Calculated properties

| Crystal | Case | Theory | Remark | Zn 2p3/2 binding energy (referenced to the vacuum level of the adsorbate-free surface, calibrated to one measured line) [eV] |
|---|---|---|---|---|
| fluorinated ZnO(10$\bar{1}$0) (wurtzite) with F at 11.9 per nm² | surface Zn atom (bonded to O and 2 F, and to N of the adsorbate; 0.2 Å below the adsorbate-free surface's top heavy atom) beside intact adsorbed pyridine, at a coverage of 0.75/nm² | r2SCAN ΔSCF on r2SCAN+rVV10 geometries | its lab check passed, but had no case like this; the surface is metastable, as it has a lower form; its calibration, in a metal, may not carry over; a bond of the surface opens | 1028.32 |